NaBiTi₂O₆ (R3) (under biaxial strain of -1.2% in the (0001) plane) was studied in mBJ, where its calculated smallest direct gap equals 3.484 eV. Experimentally, unstrained Na0.5Bi0.5TiO3 (alloy, R3c) has an optical gap of 3.03 eV (ceramic, UV-visible).

Within r2SCAN+D3(BJ), W3S2Se2Te2 (P3m1) (-2% biaxial strain in the (0001) plane) (remark: doubtful: the gap is so narrow that the bands may be crossed or inverted) is found to have a calculated smallest direct gap of 0.399 eV.

Within GW (G0W0 from PBE), ordered ZnS₀.₅Se₀.₅ (Cm) is found to have a calculated smallest direct gap of 2.826 eV.

Within SCAN+rVV10, Sr2TaNbO7 (Amm2) is found to have a calculated smallest direct gap of 3.046 eV.

Within HSE06 hybrid DFT, Tl₂GeSe₃ (P1̄) (under biaxial strain of +0.75% in the (001) plane) is found to have a calculated smallest direct gap of 2.028 eV and a hole mass (harmonic mean over directions) of 0.617 m_e. In experiments on unstrained Tl2GeSe3 (triclinic, P-1), the band gap is 1.7 eV.

Within GW (G0W0 from HSE06), COSe (R3m) (in the COS lattice) is found to have a calculated smallest direct gap of 7.792 eV.

ordered AlP₀.₁₂₅As₀.₃₇₅Sb₀.₅ (C2) was studied in optB88-vdW, where its calculated smallest direct gap equals 1.356 eV.

CoPSe (P213) (on the lattice of CoPS) was studied in WC, where its calculated smallest direct gap equals 1.295 eV.